Calculated properties

Within revPBE+D3(BJ), Mg2CdZn3O6 (Cm) (remark: doubtful: it includes the strain energy of another functional's geometry) is found to have an energy of mixing from MgZnO2 and CdZnO2 in the R3m structure of -6.808 meV/atom.